Simulation summary

formula	space group	case	theory	work function [eV]
ZrMo2SiC4	P3m1	(11-20) surface, 8.5 Å film	AM05	3.65